{"formula": "PtK₂Ge", "sg": "P3̄m1, No. 164", "xc": "r2SCAN", "magnetization M [μ_B/atom]": 0.00}
{"formula": "trigonal ZrLi₂F₆", "xc": "r2SCAN+rVV10", "calculated density [g/cm³]": 3.75, "formation energy with respect to competing phases [meV atom⁻¹]": 7, "cohesion energy [eV per atom]": 5.34}
{"formula": "AlSb with Zn impurities at 10^18.6 cm⁻³, grown at 600 °C under conditions corresponding to 0.55 on a scale from anion-poor (0) to anion-rich (1)", "xc": "HSE (33% exact exchange) with Kumagai-Oba correction", "acceptor transition level relative to the VBM [eV]": 0.0337}
{"formula": "TiLi₂O₃", "sg": "Cmc2₁, No. 36", "xc": "r2SCAN", "magnetization M [μ_B/atom]": 0.00}
{"formula": "negatively charged NV center in diamond", "xc": "VASP (PBE)", "ZFS parameter D [MHz]": 2973, "transverse zero-field splitting E [MHz]": 0.474, "Fermi contact hyperfine coupling a of ¹³C at C1 [MHz]": 95.8, "b(¹³C) at C1 [MHz]": 26.5}
{"formula": "ReBi₂TlO₈", "sg": "C2/m, No. 12", "xc": "r2SCAN", "formation enthalpy [eV per atom]": -1.37}
{"formula": "Cd₄MgCl₁₀", "sg": "R3̄m, No. 166", "xc": "DD-r2SCANH with spin-orbit coupling", "DD-r²SCANH direct–fundamental gap difference E_g,dir − E_g [eV]": 0.00}
{"formula": "K3Br2Cl", "sg": "I4/mmm", "case": "Br vacancy", "xc": "r2SCAN, against HSE06's band edges", "donor ionization energy [eV]": 1.38, "defect acceptor level above the valence band edge [eV]": 5.75, "deepest defect level measured from the nearest band edge [eV]": 1.38}
{"formula": "MoS₂ with Nb impurities at 10^19.4 cm⁻³, grown at 1100 °C under conditions corresponding to 0.9 on a scale from anion-poor (0) to anion-rich (1)", "xc": "HSE06 defect energies with mass action", "log10 of the p-type carrier density in 1/cm³": 18.29, "log10 dopant solubility [cm^-3]": 20.69, "supersaturation (μ − μ_sat) [eV]": -0.891}
{"formula": "VPbO₃Cl", "sg": "C2/m, No. 12", "case": "(001) face", "xc": "r2SCAN+rVV10", "semilocal ionisation potential IP = E_vac − E_V [eV]": 7.19, "E_vac − E_CBM (semilocal DFT) [eV]": 5.28}
{"formula": "ScBO₃", "sg": "C2/c, No. 15", "xc": "r2SCAN", "formation enthalpy [eV per atom]": -3.25}
{"formula": "Eu2O2Br", "sg": "I4/mmm", "xc": "r2SCAN", "formation enthalpy [eV per atom]": -2.99}